Computed values

| Crystal | Case | Functional | Remark | Result |
|---|---|---|---|---|
| β-silicon nitride | Si self-interstitial, charge -1, spin 1/2, about Cs symmetry, nucleus: N with 4 Si at 1.80 to 2.08 Å, 2.08 Å from the atom with the most spin | PBEsol on HSE06 geometries | - | isotropic ¹⁴N hfcc -1.26 MHz; ¹⁴N anisotropic hyperfine constant b (A∥ = a + 2b) 0.75 MHz; ¹⁴N quadrupole coupling constant e²qQ/h -1.03 MHz; net unpaired spin inside the atomic Voronoi polyhedron 0.022 electrons |
| SiO₂(101) (α-cristobalite, single SiOH: 4.9 nm⁻²) | N atom (in C4H12N2Si; bonded to 2 C and Si; N-C 1.45 Å, N-Si 1.69 Å) of the adsorbed product of the step O-SiH(NMe2)2* + H → O-SiH(NMe2)(NMeCH2)* + H2 (earlier: SiH(NMe2)3 binds at O-H and loses NMe2 as HNMe2), at a coverage of 0.61/nm² | r²SCAN+rVV10 | the product may have lower forms | height above the topmost non-hydrogen atom of the adsorbate-free surface 1.8 Å |
| magnesium at a Σ5 (001) twist boundary in body-centered cubic molybdenum | substitutional at Mo site, 1.01 solute atoms/nm² | r²SCAN + Landauer transport | this method missed its lab check on pure metals' clean boundaries; may not be converged | solute-induced increase in specific grain boundary resistance -0.020 fΩ m²; ASR (area-specific resistance) 1.10 fΩ m²; average probability of electron reflection 57.5 %; areal Landauer conductance 0.5251 ×10¹⁵ S/m² |
| gaseous FeI2(CO)⁺ | quartet, rearranged, cation of: carbonyldiiodoiron | PBE0-D3(BJ)//ωB97X-D3(BJ) | - | spin-state splitting E_sextet − E_quartet (no ZPE) 0.16 eV |